Calculated properties

* α-cristobalite SiO2(101) with 4.9 single silanols per nm², band of the O-H stretch of OH bonded to Si (2 modes per cell) at the reacting site before the step O-H* + SiH3(NiPr2) → O-SiH3* + HNiPr2, 1.6 nm² cell: r2SCAN+rVV10 (remark: not checked against measurements) IR band intensity per simulation cell (electric field along the surface normal) 8.8 km/mol
* otherwise H-covered Si(110), band of the rock of AsH2 bonded to Si (mixed with the bend of SiH bonded to three Si; one mode per cell) at the reacting site after the step AsH3(g) → AsH2* + H* (at two bonded surface atoms (bare Si and bare Si)), 1.3 nm² cell: rev-vdW-DF2 (remark: not checked against measurements; the product may have lower forms) IR band intensity per simulation cell (electric field along the surface normal) 0.3 km/mol